Computed values

Nb2Ni [Cmmm], Cmmm order by SevenNet-l3i5 (machine-learned potential) (remark: doubtful: it relaxed to a cell whose proportions differ from the given one's by over 8%) -> formation energy from the elements -0.03 eV/atom
Ag12 Nb1 Sb2 Zr1 [I4/mmm, #139] by DFT (r2SCAN) -> formation energy from the elements 0.20 eV/atom
Au3 Cu1 Ni8 [P-6m2, #187] by PET-OMat-S (machine-learned potential) -> formation energy from the elements 0.21 eV/atom
Al5 Re3 [Cmmm, #65] by SevenNet-0 (machine-learned potential) (remark: doubtful: it relaxed to a cell whose proportions differ from the given one's by over 8%) -> formation energy from the elements -0.31 eV/atom
C3 V2 Zr2 [C2/m, #12] by DFT-LDA (remark: doubtful: it includes the strain energy of another functional's geometry) -> formation energy from the elements -0.75 eV/atom
SrFeBi2O6 [R3] by DFT (PBEsol) -> formation energy from the elements -1.51 eV/atom
P1 Se2 Te1 Y4 [P2/m, #10] by mBEEF (remark: doubtful: it includes the strain energy of another functional's geometry) -> formation energy from the elements -1.79 eV/atom
C9 Si2 Sn1 [P-4m2, #115] by DFT (r2SCAN) -> formation energy from the elements 0.71 eV/atom
Ga2Al4N3As3 [Cm] by MACE-MPA-0 (machine-learned potential) (remark: doubtful: it relaxed to a cell whose proportions differ from the given one's by over 8%) -> formation energy from the elements -0.52 eV/atom
Ta3Ga4 [Immm] by BEEF-vdW -> formation energy from the elements -0.03 eV/atom
Hg1 Nb3 Ta2 [Cmmm, #65] by hybrid DFT (HSE06) -> formation energy from the elements 0.07 eV/atom
Cl2 H1 Tl1 [P2_1/m, #11] by RPA@r2SCAN (remark: doubtful: it includes the strain energy of another functional's geometry) -> formation energy from the elements -0.84 eV/atom